Simulation summary

Task: estimate the RPBE ΔSCF on r²SCAN+rVV10 geometries result for a surface Mo atom (bonded to 10 Mo, and to Ti of the adsorbate; level with the adsorbate-free surface's top heavy atom) beside the adsorbed product of the step TiCl3* → TiCl2* + Cl* (earlier: TiCl4 dissociates at its bond to Cl) on bare (110)-oriented molybdenum surface (at a coverage of 0.89/nm²) (remark: its lab check passed, but had no case like this; the product may have lower forms).
Answer: Fermi-referenced Mo 3d5/2 XPS binding energy calibrated to a single measured peak 227.46 eV and Mo 3d5/2 BE shift from the substrate signal -0.44 eV

Task: estimate the HISS result for O-deficient site (V_O) with added N close to the a-Al2O3/a-InGa3Zn2O8 interface (at a depth of 0.7 Å in amorphous Al2O3 from interface 1) (remark: one site in one model; a lower structure may be missing; includes a wider rearrangement of the stack; not checked against measurements).
Answer: reaction energy for defect passivation using N2 molecules as source or sink of atoms, Fermi level at the middle of the amorphous InGa3Zn2O8 band gap (exothermic negative) 3.38 eV and passivation reaction energy at the midgap Fermi level of amorphous InGa3Zn2O8, NH3 consumed and 3/2 H2 formed (negative if exothermic) 4.60 eV

Q: What does HSE06 give for calcium interstitial migration in diamond-cubic Ge (Fd-3m, #227) (path: the lowest for long-range travel, charge +2) (remark: the same calculation in r2SCAN missed its lab check)?
A: The minimum eigenvalue of ΔPij = Pij(saddle) − ⟨Pij(ground state)⟩, averaged over orientations, P being the elastic dipole tensor (positive for expansion) is -6.7 eV, the intermediate principal value of the saddle-point elastic dipole tensor relative to the orientation-averaged ground state (positive = expansive) is 7.4 eV and the highest principal value of the activation elastic dipole tensor (saddle point minus orientation-averaged ground state, positive for expansion) is 7.4 eV.

Task: estimate the r2SCAN result for an extra Zn atom in amorphous Al2SiO5 (charge +2, mean over cells) (remark: not checked against measurements; a learned potential made the glass).
Answer: barrier for 10 Å migration out of its deepest site 2.21 eV

Q: What does scalar-relativistic r²SCAN give for an isolated pair of neutral N and K atoms (lowest electronic state found, spin-unrestricted)?
A: The net number of unpaired electrons at 1.4 Å is 0.00, the net number of unpaired electrons at 1.5 Å is 0.00, the net number of unpaired electrons at 1.6 Å is 0.00, the net number of unpaired electrons at 1.8 Å is 2, the net number of unpaired electrons at 2 Å is 2 and the net number of unpaired electrons at 2.2 Å is 2.

Task: estimate the r²SCAN+rVV10 result for Hf0.5Zr0.5O2, tetragonal, S.G. P42/nmc, 6.25% of cation sites occupied by Ge (coherent with the (111) plane of the polar phase at -1% biaxial strain, in its own most stable orientation, one SQS supercell (Hf15Zr15Ge2O64)) (remark: the tetragonal cell is distorted, and is tetragonal only on average).
Answer: mass density ρ 8.069 g/cm3 and effective phonon frequency of the polar modes 240 cm⁻¹

Q: What does LAK on r²SCAN geometries give for an H atom (neighbours Ga at 1.60 Å (which has 3 O), In at 2.10 Å (4 O); nearest O at 2.83 and 2.84 Å) at an O vacancy holding one H (charge +1; as H on metal; the missing O was bonded to 1 In, 1 Ga and 1 Zn; nearest metals Ga at 1.6 Å, In at 2.1 Å, Zn at 2.4 Å, Zn at 3.2 Å and Zn at 3.3 Å) in a-InGaZnO (In:Ga:Zn = 1:1:2) (remark: such values missed their lab check, which had only other elements; a learned potential made the glass)?
A: The C_Q (e²qQ/h) of ²H is 0.081 MHz and the electric-field-gradient (EFG) asymmetry η is 0.16.

Task: estimate the r2SCAN result for an O atom (bonded to 1 In, 1 Ga and 2 Zn at 1.86 to 2.44 Å) in amorphous In-Ga-Zn oxide (In:Ga:Zn = 1:3:6) (defect-free, quenched sample 3) (remark: such values missed their lab check; a learned potential made the glass).
Answer: C_Q(¹⁷O) -2.11 MHz and electric-field-gradient (EFG) asymmetry η 0.45

Task: estimate the one-shot HSE06 on r²SCAN+rVV10 orbitals and geometries result for a polar o-phase (Pca21) HfO2 (001) film with 6 layers of metal ions and vacuum on both sides (polar axis c, 1×2 cell, with 2 × (OH⁻ added on the positive face and H⁺ added on the negative face), doped with 1 Y for Hf and 1 interstitial H per 52 Å² cell, dopants in the outermost cation layer at the polarization's positive face) (remark: the same calculation in r2SCAN+rVV10 missed its lab check; includes a lasting rearrangement of the host with the dopants in the middle).
Answer: yttrium segregation energy with respect to the slab center (negative values favor segregation) -1.175 eV per Y

Task: estimate the ωB97X-D3(BJ) result for the activated complex in the gas-phase protolytic reaction between SiHCl3 and H2O2 that yields SiHCl2OOH and HCl (along the singlet reaction coordinate).
Answer: length of the breaking Si–Cl bond 2.54 Å, breaking-bond Si-Cl MBO 0.54, length of the breaking H–O bond 1.12 Å, breaking-bond H-O MBO 0.55, incipient Si–O bond distance 1.79 Å and MBO(Si···O) for the bond being formed 0.85

Task: estimate the r2SCAN result for a Hf atom (bonded to 7 O at 2.09 to 2.23 Å and 1 N at 2.66 Å; 2.6 Å into the amorphous HfO2 from the electrode's outer plane) in a stack of amorphous HfO2 sandwiched between TiN(001) electrodes with 5.2 additional O atoms/nm² (remark: one small model of the interface; the stack has a lower, rebuilt form).
Answer: ground-state QTAIM charge of Hf 2.69 e and electron gain on the core-hole atom in bands within about 1 eV of the Fermi level 0.09

Q: What does DD-PBE0 on HSE06 geometries give for B on Si's site next to Ge on Si's site in alpha-quartz SiO2 (P3221) (charge +1, spin 1, about C1 symmetry, nucleus: Ge with 4 O at 1.71 to 1.79 Å, part of the defect, 3.55 Å from the atom with the most spin) (remark: HSE06, which gave the structure, may spread the hole too far)?
A: The ⁷³Ge quadrupolar coupling constant is -37.3 MHz and the integrated spin magnetization in the atom's Voronoi volume is 0.000 electrons.

Q: What does HSE06 give for an O vacancy near the interface of nitrided SiO2 on the polar faces of 4H-SiC (2.0 Å into the amorphous SiO2 from interface 1, the Si face, (0001), of 4H-SiC against nitrided SiO2, at a site bonded to 2 Si) (remark: one site in one model)?
A: The total spin magnetic moment (q = +2) is 0.00 μB and the closest Si–Si distance across the vacancy at charge +2 is 4.51 Å.

Q: What does HSE06 give for iron replacing carbon (Fe_C) in 3C-SiC (F-43m, #216) (q = +2, 2 unpaired spins, Fe relaxed into an interstitial-vacancy-like geometry) (remark: from a small supercell, whose images affect the defect strongly)?
A: The smallest eigenvalue of the on-site force-constant matrix of Fe is 6.4 eV/Å², the middle eigenvalue of the on-site force-constant matrix of Fe is 19.8 eV/Å² and the on-site IFC of Fe (stiffest axis) is 19.8 eV/Å².

Task: estimate the HSE06-D3(BJ)//r²SCAN+rVV10 result for the etch step COF2(g) → COF (on 1 Ga and 1 O) + F (on 2 Zn) (COF2 breaking its C-F bond) on bare amorphous InGaZnO4 (1.16 nm² cell) (remark: not checked against measurements; a higher saddle may lie on the way; one patch of a glass that a learned potential made; the path starts from an adduct; the saddle covers only a later part of the step).
Answer: activation energy Ea with respect to the adsorbed reactant state 0.31 eV, E(TS) − E(separated reactants) -0.96 eV and overall activation energy (maximum energy increase from any state to any subsequent state) 0.31 eV

Q: What does transition-state theory on PBE0-D3(BJ) give for the gas-phase reaction Ge(OtBu)4 + HF → GeF(OtBu)3 + tBuOH (remark: not checked against measurements; the barrier from the reactants' complex may be much higher)?
A: The common logarithm of the pseudo-unimolecular rate constant in s⁻¹ at 200 °C with the co-reactant at 100 Pa is -1.8, the common logarithm of the pseudo-unimolecular rate constant in s⁻¹ at 300 °C with the co-reactant at 100 Pa is -1.1 and the common logarithm of the pseudo-unimolecular rate constant in s⁻¹ at 400 °C with the co-reactant at 100 Pa is -0.5.